Simulation summary

formula; method; remark; result
a-Si₀.₉₅Zr₀.₀₅O₁.₃₃N₀.₄₄; r2SCAN+rVV10; a learned potential made the glass; "ρ 2.578 g/cm3; modulus of elasticity 98.3 GPa; cation coordination number (mean) 4.06; mean bond length 1.683 Å; ΔE_form -2.42 eV atom⁻¹"
a-HfO₂–GeO₂–SiO₂ (62 mol% HfO₂, 31 mol% GeO₂, 7 mol% SiO₂); r2SCAN; a learned potential made the glass; dielectric constant κ (static) 13.0
a-(Bi₂O₃)₀.₄₂₆(ZrO₂)₀.₅₂₉(Nb₂O₅)₀.₀₄₄; r2SCAN with HSE06's shift; a learned potential made the glass; "computed optical band gap Eg from the Tauc plot 3.39 eV; real part of the refractive index at 633 nm 2.351"
amorphous Ga35Si29In22Sn14 oxide; r2SCAN+rVV10; a learned potential made the glass; "ρ 4.908 g/cm3; modulus of elasticity 99.9 GPa; cation coordination number (mean) 4.79; mean bond length 1.920 Å; ΔE_form -2.19 eV atom⁻¹"
amorphous Ti57La31Al12 oxide; r2SCAN+rVV10; a learned potential made the glass; "ρ 4.750 g/cm3; modulus of elasticity 103 GPa; cation coordination number (mean) 6.08; mean bond length 2.159 Å; ΔE_form -3.50 eV atom⁻¹"
a-Ga₁₂Ge₂₀Te₂₀.₄Se₄₇.₆ (at.%); r2SCAN+D3; a learned potential made the glass; energy of formation per atom -0.231 eV atom⁻¹
a-(Al₂O₃)₀.₄₈₁(SiO₂)₀.₃₇(HfO₂)₀.₁₄₈; r2SCAN with HSE06's shift; a learned potential made the glass; "computed optical band gap Eg from the Tauc plot 6.05 eV; real part of the refractive index at 633 nm 1.671"
amorphous Sn63In37 oxide; r2SCAN with HSE06's shift; a learned potential made the glass; real part of the refractive index at 633 nm 2.104
a-Hf₀.₃₉Zr₀.₃₆La₀.₂₅O₀.₉₄N₀.₆₂; r2SCAN; a learned potential made the glass; dielectric constant κ (static) 25.2
a-Ge₁₆As₉P₇Se₆₈ (at.%); r2SCAN+rVV10; a learned potential made the glass; "ρ 4.124 g/cm3; modulus of elasticity 15.6 GPa; mean number of nearest neighbours 2.48; mean bond length 2.374 Å; ΔE_form -0.0973 eV atom⁻¹"
a-(SiO₂)₀.₅₆₇(MgO)₀.₃₆₄(Y₂O₃)₀.₀₇; r2SCAN with HSE06's shift; a learned potential made the glass; "computed optical band gap Eg from the Tauc plot 6.15 eV; real part of the refractive index at 633 nm 1.626"
a-Ge₉Sb₁₅Te₅₆S₂₀ (at.%); r2SCAN+rVV10; a learned potential made the glass; "ρ 5.127 g/cm3; modulus of elasticity 19.7 GPa; mean number of nearest neighbours 2.45; mean bond length 2.664 Å; ΔE_form -0.0345 eV atom⁻¹"
a-(In₂O₃)₀.₂₉₉(GeO₂)₀.₂₉₉(SnO₂)₀.₂₂₁(ZnO)₀.₁₈₂; r2SCAN with HSE06's shift; a learned potential made the glass; "computed optical band gap Eg from the Tauc plot 2.35 eV; real part of the refractive index at 633 nm 2.035"
amorphous In45Ge30Sn25 oxide; r2SCAN+rVV10; a learned potential made the glass; "ρ 6.178 g/cm3; modulus of elasticity 106 GPa; cation coordination number (mean) 5.40; mean bond length 2.044 Å; ΔE_form -1.77 eV atom⁻¹"
a-(BaO)₀.₁₃(TeO₂)₀.₈₇; r2SCAN with HSE06's shift; a learned potential made the glass; "computed optical band gap Eg from the Tauc plot 3.58 eV; real part of the refractive index at 633 nm 2.147"
a-Ge₂₀Sb₁₃Te₆₇ (at.%); a learned potential; -; "ρ 5.599 g/cm3; atom density 29.11 atoms/nm³; mean number of nearest neighbours per atom 2.834"
a-(SnO₂)₀.₄₅₃(ZnO)₀.₄₄₂(In₂O₃)₀.₀₆₁(Ga₂O₃)₀.₀₄₄; r2SCAN with HSE06's shift; a learned potential made the glass; real part of the refractive index at 633 nm 2.071
a-(HfO₂)₀.₇₅₅(SiO₂)₀.₁₈₁(Al₂O₃)₀.₀₆₄; r2SCAN with HSE06's shift; a learned potential made the glass; "computed optical band gap Eg from the Tauc plot 5.65 eV; real part of the refractive index at 633 nm 1.950"
a-Ge₅Te₃₅S₆₀ (at.%); r2SCAN with HSE06's shift; a learned potential made the glass; real part of the refractive index at 1550 nm 3.169
a-As₁₄Te₂₄Se₁₈S₄₄ (at.%); r2SCAN+rVV10; a learned potential made the glass; "ρ 3.923 g/cm3; modulus of elasticity 15.5 GPa; mean number of nearest neighbours 2.19; mean bond length 2.386 Å; ΔE_form 0.0670 eV atom⁻¹"
a-(In₂O₃)₀.₃₀₇(ZnO)₀.₃₉₂(ZrO₂)₀.₃₀₁; r2SCAN; a learned potential made the glass; dielectric constant κ (static) 16.9
a-Si₀.₅Al₀.₃₂Y₀.₁₈O₀.₇₅N₀.₆₇; r2SCAN with HSE06's shift; a learned potential made the glass; "computed optical band gap Eg from the Tauc plot 4.72 eV; real part of the refractive index at 633 nm 1.892"
a-P₁₃Se₈₇ (at.%); r2SCAN; a learned potential made the glass; dielectric constant κ (static) 9.99
a-Ge₃₆As₁₃Te₂₃Se₂₈ (at.%); r2SCAN; a learned potential made the glass; dielectric constant κ (static) 17.4